[r²SCAN molecular dynamics] amorphous HfO2 with 6.7 OH per nm², then modified (added HCl: 6.7 per nm²), recoil ejection of H3O from the surface, kick along the outward normal to the group H3O as a whole, which has no covalent bonds to the surface and whose O lies 0.41 Å below the highest atom, 1.19 nm² cell at 0 K, one trajectory after a recoil of 3.361 eV, the departing fragment being the kicked atoms with any ligands that hung on them, less any that have broken away (remark: may be off, as the trajectory didn't conserve energy well; a learned potential made the glass): surface-ward force on the departing fragment at 8.8 fs = 1.01 eV/Å, surface-ward force on the departing fragment at 18.9 fs = 1.30 eV/Å, surface-ward force on the departing fragment at 29.31 fs = 1.54 eV/Å, surface-ward force on the departing fragment at 43.31 fs = 1.59 eV/Å, surface-ward force on the departing fragment at 66.65 fs = -5.26 eV/Å, surface-ward force on the departing fragment at 86.06 fs = 1.88 eV/Å
[r²SCAN molecular dynamics] Si0.5Ge0.5(100)-(2×1) with one H per dimer atom plus 1.6 additional O per nm², recoil ejection of SiO2 from the surface, kick along the outward normal to the group SiO2 as a whole with ligands that it shared with its neighbours, which has 1 Si-Si, 1 Si-Ge and 2 O-Si bonds to the surface and whose Si lies 2.70 Å below the highest atom, 1.22 nm² cell at 0 K, one trajectory after a recoil of 13.35 eV, the departing fragment being the kicked atoms with any ligands that hung on them, less any that have broken away: surface-ward force on the departing fragment at 8.24 fs = 6.61 eV/Å, surface-ward force on the departing fragment at 17.07 fs = 6.48 eV/Å, surface-ward force on the departing fragment at 28.91 fs = 4.40 eV/Å, surface-ward force on the departing fragment at 42.41 fs = 2.84 eV/Å, surface-ward force on the departing fragment at 58.91 fs = 0.73 eV/Å, surface-ward force on the departing fragment at 78.41 fs = 2.00 eV/Å